{"formula": "tetragonal scandium platinum arsenide (Sc2Pt8As)", "sg": "P4/mmm", "case": "neutral platinum vacancy (site 2 of 3), 33 atoms per supercell", "xc": "DFT (PBEsol)", "density of states within about 0.4 eV of the Fermi level [states/eV per atom]": 0.382}